[r2SCAN meta-GGA] In1 Mo1 O3 in P-1: magnetic moment = 0.00 μB/atom
[HSE06 hybrid DFT] Cl1 Cr1 S1 in I4_1/a: calculated least direct gap = 1.86 eV